Q: What does ωB97X-D3(BJ) give for gaseous Ti(CF3)4 (name: tetrakis(trifluoromethyl)titanium)?
A: The zero-point energy is 1.418 eV.

Q: What does ωB97X-D3(BJ) give for gaseous AsMe2(OSiMe3) (name: dimethyl(trimethylsiloxy)arsine)?
A: The zero-point energy is 5.185 eV.